Calculations on tetragonal Cu<sub>2</sub>Pt<sub>9</sub>Co [P4/mmm] with r²SCAN + spin-orbit coupling yield a MAE density of 0.23 MJ/m³ and a magnetocrystalline anisotropy (MCA) of 0.24 meV per magnetic atom.